Calculated properties

With PBE+D3(BJ), we obtain for a (001)-oriented film of MgS (about 10 Å thick, with Cd for the outermost Mg) an ionisation energy of 4.77 eV.